Computed values

crystal & symmetry & theory & net magnetization [Bohr magnetons per atom] \\
\hline
ReBr₂Cl₂ & C2/m & r2SCAN+rVV10 & 0.00 \\
V₄MnRu & P4/mmm & DFT (r2SCAN) & 0.00 \\